Computed values

HSE06 predicts that AcLaTl2Te3Se (C2/m) (-1% biaxial strain in the (001) plane) has a theoretical smallest direct gap of 1.946 eV, a hole mass (harmonic mean over directions) of 0.279 m_e, an energy relative to the unstrained cell of 1.216 meV/atom and a mean in-plane stress, positive in tension of -0.512 GPa. PBEsol gives ordered Sr₀.₂₅Ca₀.₇₅Cu (P3m1, no. 156) an elastic constant C33 of 33.83 GPa, an elastic constant C44 of 9.10 GPa, a Poisson's ratio (Hill average) of 0.307, a longitudinal speed of sound in a polycrystal of 3.645 km/s, a transverse speed of sound in a polycrystal of 1.924 km/s and an elastic Debye temperature of 214.4 K. r2SCAN predicts that TaMnGaC (P-6m2) (remark: doubtful) has an energy of formation of -0.3 eV/atom. PBEsol gives Sc₃AsS₃ (P2₁/m, no. 11) a shear modulus (Hill average) of 42.48 GPa, a Young's modulus (Hill average) of 108.5 GPa, a Poisson's ratio (Hill average) of 0.277, a longitudinal speed of sound in a polycrystal of 6.127 km/s, a transverse speed of sound in a polycrystal of 3.403 km/s and an elastic Debye temperature of 417.2 K. WC gives Ta₂NbRu₃ (P4/mmm, no. 123) a theoretical band gap of 0.0 eV. PBEsol gives TaOsAgO₆ (P312, no. 149) (+1% biaxial strain in the (0001) plane) a theoretical band gap of 0.0 eV. PBEsol gives GaBP₂ (P3m1, no. 156) (-1.6% biaxial strain in the (11-20) plane) a volume of 15 Å³/atom. r2SCAN gives Mg3BN3 (P4/mmm) (+2% biaxial strain in the (001) plane) an onset of strong absorption (10 per μm) of 3.771 eV, a reflectance at 589 nm of 14.32 %, a refractive index at 589 nm of 2.205, an extinction coefficient at 589 nm of 0.148, a refractive index at 193 nm of 2.314 and an extinction coefficient at 193 nm of 0.859. HSE06 predicts that Mg₂Au₂Ga (Immm, no. 71) has a density of states within about 0.2 eV of the Fermi level of 0.233 states/eV per atom. r2SCAN predicts that Ru₂CoAl₃ (Cmmm, no. 65) has a density of states within about 0.2 eV of the Fermi level of 0.690 states/eV per atom. PBEsol gives Co₃Pt₃Cu (Cm, no. 8) (+2.25% shear strain between [001] and [010]) a mean distance to the nearest neighbour of 2.539 Å, a shortest distance from Cu to its first shell of neighbours of 2.523 Å and a longest distance from Cu to its first shell of neighbours of 2.724 Å. r2SCAN gives TiMo₃W₂PtCu (Pm, no. 6) an energy of formation of 0.0 eV/atom.